First-principles data

With LDA, we obtain for a neutral P interstitial in AlIn3P4 in P-43m (32-atom cell, from the pure elements) (remark: doubtful: it includes the strain energy of another functional's geometry) an E_form of 2.62 eV.